DFT results

Formula; Symmetry; System; Theory; Remark; Result
ScZn2Zr; P4/mmm; -; PBEsol; without LO-TO splitting; ω_max(Γ) 213 cm⁻¹
Mg2ZnSSe2; Imm2; -; r2SCAN; -; "calculated density 3.527 g/cm^3; mean nearest-neighbour (NN) spacing 2.434 Å; cell length a 4.052 Å; cell parameter along the b axis 12.29 Å; c-axis lattice parameter 5.750 Å; avg. NN distance at the Mg site (4 neighbors) 2.531 Å"
AlIn2N4Sc; R3m; ε_biax = +2% in the (0001) plane; GW (G0W0@PBEsol); -; calculated electronic band gap 2.22 eV
AlCo2Ge2; P-3m1; ε_biax = +1% in the (0001) plane; HSE06; -; "electronic density of states near the Fermi level (within about 0.2 eV) 0.262 states/eV per atom; E(ε) − E(0) 1.737 meV/atom; half-trace of the in-plane stress tensor (compression negative) 2.171 GPa"